Calculated properties

Li1 Sb1 Se2 (space group #59) by PET-OMat-S (machine-learned potential) -> total energy with respect to the I41/amd-ordered phase -4.246 meV per atom